densified a-SiO₂, one H2O molecule, most favorable site in one cell, center to nearest glass atom 1.6 Å before insertion, shortest contact after insertion 1.64 Å for H–O, no thermal motion; r2SCAN+rVV10 (remark: the glass is a bond-switching model); highest harmonic vibrational wavenumber of the guest in the rigid glass: 3540 1/cm; 2nd highest harmonic frequency of the guest (host atoms fixed): 3160 1/cm; 3rd highest harmonic frequency of the guest (host atoms fixed): 1580 1/cm; harmonic wavenumber ν̃ of the 4th highest guest mode in a rigid glass matrix: 890 1/cm; harmonic wavenumber ν̃ of the 5th highest guest mode in a rigid glass matrix: 770 1/cm; harmonic wavenumber ν̃ of the 6th highest guest mode in a rigid glass matrix: 630 1/cm
Mo(110), with half a layer of O in threefold hollows (2×1), reaction H2 → H* + H* (on the surface's metal atoms), 1.12 nm² cell, gas at 10 Pa; transition-state theory on optB88-vdW//r2SCAN+rVV10 (remark: r2SCAN+rVV10 missed its lab check on barriers); log10 k_fwd (k_fwd in s⁻¹, adsorbed reactant) at 250 °C: 12.7; common logarithm of the rate coefficient for the reverse process (per second) at 250 °C: 6.1; log10 of the probability of reaction per gas-surface collision at 250 °C: -3.3
wurtzite GaN (space group P63mc), As on Ga's site, charge +2, atom: N with 1 As at 1.83 Å and 3 Ga at 2.04 to 2.05 Å, 1.8 Å from the defect; PBEsol ΔSCF on r2SCAN geometries (remark: such values missed their lab check); N 1s core-level shift relative to the perfect crystal: 1.76 eV
dissociative electron capture by gaseous NbOBr to give NbO⁻ and atomic bromine; PBE0-D3(BJ)//ωB97X-D3(BJ) (remark: not checked against measurements); thermochemical threshold at 0 K: 2.88 eV
Pt₃Bi₂S₂ (space group I2₁3), crystal structure from r2SCAN; LAK + Boltzmann transport with a constant relaxation time (remark: the same calculation in r2SCAN missed its lab check on Hall coefficients for a constant mean free path); weak-field ordinary Hall coefficient at 295 K: 10.6 ×10⁻¹⁰ m³/C
the aqueous cleavage of the Ge-H bond of GeH2(GeH3)-H (a cluster model of germanium) by HF2⁻, 3 further explicit waters, etchant at 1 mol/L, direct path with no adduct; LC-ωPBE-D3(BJ)/SMD//B3LYP-D4 (remark: this method missed its lab check); Gibbs free energy of the reactant complex relative to the separated reactants at 25 °C: 29.4 kJ/mol; Gibbs energy of activation Δ‡G from separated reactants (germanium–fluorine bond formation, germanium–hydrogen bond cleavage and hydrogen transfer, T = 25 °C): 138.5 kJ/mol; ΔG_PC relative to isolated reactants (T = 25 °C): 29.0 kJ/mol
isolated neutral Cr–Ag atom pair, lowest-energy electronic solution found, interaction potential in units of the bare nucleus–nucleus Coulomb energy; scalar-relativistic r2SCAN (remark: not checked against measurements); screening function at an interatomic distance of 1.2 Å: 0.00399; screening function at an interatomic distance of 1.3 Å: 0.00284; screening function at an interatomic distance of 1.4 Å: 0.00197; screening function at an interatomic distance of 1.5 Å: 0.00135; screening function at an interatomic distance of 1.6 Å: 0.000909; screening function at an interatomic distance of 1.8 Å: 0.000356
elementary step POF₃* + * → PF₃* + O* on Rh(211); harmonic transition-state theory on optB88-vdW//rev-vdW-DF2 (remark: the same calculation in rev-vdW-DF2 missed its lab check on barriers); log10 of the forward rate constant in s⁻¹ at 200 °C: 12.3; log10 of the forward rate constant in s⁻¹ at 300 °C: 12.4; log10 of the forward rate constant in s⁻¹ at 400 °C: 12.5; log10 of the reverse rate coefficient in s⁻¹ per surface site at 300 °C, for unit coverages of the reacting species: 6.7; log10 of the reaction probability per incident gas molecule at 300 °C: 0.0
hcp Ru(101̄1) with a thin melt-quenched RuO₂ overlayer, 43 at./nm² overlayer, 2-sample average, termination with as-cut d_12 = 0.34 Å, surface cell A = 105 Å²; r2SCAN meta-GGA (remark: a learned potential made the layer); mean Ru-O bond length between added atoms and substrate: 2.04 Å; mean adsorbate–surface bond length d(Ru–Ru): 2.96 Å
interstitial F at the Σ5 (310)[001] symmetric tilt grain boundary in fluorite CoSi2, 1.12 solute atoms per nm²; RPBE (remark: not checked against measurements; a lower structure may exist); segregation energy at the most favorable site relative to the corresponding bulk CoSi₂ site, negative if segregating: -2.45 eV
2H-aluminium nitride, Ni substituting for Al (Ni(Al)), total spin moment of 3 μB in the 0 charge state and 2 μB in the -1 charge state; HSE06 hybrid DFT; ΔQ (0/-1): 0.86 amu^½ Å; maximum displacement of any atom between the q = 0 and q = -1 geometries: 0.12 Å
amorphous oxide of indium and hafnium, metal atomic ratio 5:1; TASK (remark: a learned potential made the glass; not checked against measurements; this method's gaps are too narrow, to judge by measurements on In-Ga-Zn oxides; larger cells give narrower gaps); calculated gap measured between the tail states: 2.49 eV
amorphous TiO₂ surface with an OH density of 4.1 nm⁻², TiCl4 adsorbed on a full inhibitor layer of bis(dimethylamino)dimethylsilane (bound by SiMe2(NMe2)2 + H* → SiC4H12N* + C2H7N; 2.0 per nm²), less one molecule per cell,, supercell area of 1.46 nm²; r2SCAN+rVV10 (remark: not checked against measurements; one patch of a glass that a learned potential made); non-dissociative adsorption energy (negative if bound): -1.05 eV
polar orthorhombic (Pca21) Hf₀.₅Zr₀.₅O₂ with Nb on 6.25% of the cation sites and N on 3.12% of the anion sites, fully relaxed, single Hf₁₅Zr₁₅Nb₂O₆₂N₂ SQS; r2SCAN+rVV10 (remark: not checked against measurements); calculated VBM–CBM gap (counting any defect levels): 3.55 eV
gaseous InH2(NEt2), name: (diethylamido)dihydridoindium; ωB97M-V without VV10//ωB97X-D3(BJ) (remark: not checked against measurements); electronic contribution to the mean static polarizability: 14.9 Å^3
an isolated pair of neutral Mg and P atoms, lowest electronic state found, spin-unrestricted; scalar-relativistic r2SCAN; net number of unpaired electrons at 0.125 Å: 3; net number of unpaired electrons at 0.15 Å: 3; net number of unpaired electrons at 0.2 Å: 1; net number of unpaired electrons at 0.25 Å: 1; net number of unpaired electrons at 0.3 Å: 1; net number of unpaired electrons at 0.45 Å: 1
non-crystalline In-Zn oxide of metal composition In:Zn = 1:1, O atom (neighbours Zn at 1.97 Å (which has 3 O), Zn at 2.03 Å (4 O), In at 2.13 Å (5 O), In at 2.22 Å (6 O); 2.93 Å from the defect) at an O vacancy (charge +1; the missing O was bonded to 1 In and 2 Zn; nearest metals Zn at 1.7 Å, Zn at 1.9 Å, In at 2.1 Å, Zn at 3.4 Å and Zn at 3.5 Å); LAK on r2SCAN geometries (remark: not checked against measurements; a learned potential made the glass; this form is never the stable one in HSE06); ¹⁷O a_iso: -27.0 MHz; smallest-magnitude principal component of the oxygen-17 hyperfine interaction: -19.2 MHz; oxygen-17 principal hyperfine parameter A of intermediate magnitude: -19.4 MHz; principal ¹⁷O HFCC (largest in magnitude): -42.2 MHz
Ir2/Cu(111), lowest-energy isomer identified, without surface reaction; RPBE (remark: the same calculation in r2SCAN+rVV10 missed its lab check); E_b/n relative to isolated adatoms (positive = attractive): 0.69 eV; E_detach (one atom to an isolated adatom): 1.38 eV; ΔE per atom relative to bulk metal: 2.25 eV; E_bind per atom, free-atom reference (positive = stable): 4.28 eV
amorphous Si3N4 with 4.3 NH2 and 4.3 NH per nm², F atom (bonded to Si of the surface; F-surface Si 1.61 Å) of reacted XeF2 (split into Xe (with no bond to the surface) and 2 × F (on Si)), coverage 0.86 per nm²; r2SCAN on r2SCAN+rVV10 geometries (remark: one small patch, and a learned potential made the glass; the surface is metastable, as it has a lower form; other products may be lower); ground-state Bader charge of F: -0.86 e; Bader charge on F in the core-hole state, including the charge of the hole: -0.04 e; extra electrons in the adsorbate's Bader volumes with the core hole relative to the ground state (overestimate of charge transfer): 0.17
TiN(100) (clean surface), reaction [C4H9S]* + Zr(NMe2)4 → NMe2* + [C4H9S]Zr(NMe2)3 (Zr(NMe2)4 = tetrakis(dimethylamido)zirconium) at a full inhibitor layer of butanethiol (bound by BuSH → C4H9S* + ½ H2; 5.6 per nm²), cell footprint 1.78 nm², gas pressure set to 10 Pa; transition-state theory on r2SCAN+rVV10 (remark: not checked against measurements; from a constrained structure, not a true saddle; the reference layer relaxed to a lower form; with estimated vibrations); log10 of the prefactor of the reaction from the adsorbed state in s⁻¹ at 250 °C: 7.4; log10 k_fwd (k_fwd in s⁻¹, adsorbed reactant) at 250 °C: -51.1
CoSi (space group P213), Ru on Si's site; PBEsol + defect scattering theory (remark: not checked against measurements; only the initial slope, as a whole at.% may add far less; may not be converged with the cell's size; it's magnetic in only some functionals); residual resistivity per atomic percent in the dilute limit: 1420 μΩ cm per at.%
H-passivated InN(0001) (2×2) surface with N adatoms, reaction In(CH3)3(g) + H* → In(CH3)2* + CH4(g) (exchange with a surface group; the molecule's C atom bonds to the surface group's H atom, and the rest of the molecule stays on the surface) at a surface N adatom, surface supercell of 1.30 nm²; r2SCAN+rVV10; TS distance between the C and H atoms that become bonded: 1.44 Å; transition-state interatomic distance of the In–C bond broken in the reaction: 2.48 Å; transition-state interatomic distance of the N–H bond broken in the reaction: 1.33 Å; lower bound on ν‡ (imaginary mode, absolute value): 1469 1/cm
NiAl (nickel monoaluminide) (space group Pm3̄m), under uniaxial tension along [100], all other stress components relaxed; r2SCAN meta-GGA; stored elastic energy at 1% elongation: 0.4 meV per atom; stored elastic energy at 2.5% elongation: 2.3 meV per atom; stored elastic energy at 5% elongation: 8.3 meV per atom; stored elastic energy at 7.5% elongation: 17.4 meV per atom; stored elastic energy at 10% elongation: 28.7 meV per atom; stored elastic energy at 12.5% elongation: 41.5 meV per atom
clean (010)-oriented NiSi surface (Pnma convention, b shorter than a and c), Cl atom (bonded to Si of the surface) of reacted WOCl4 (split into Cl3OW (on Ni and Si) and Cl (on Si)), at a coverage of 0.89/nm²; r2SCAN ΔSCF on r2SCAN+rVV10 geometries (remark: its lab check passed, but had no case like this; the thin slab distorts; the surface is metastable, as it has a lower form; other products may be lower); Cl 2p3/2 BE (vs. E_F, one-point calibration to experiment): 198.43 eV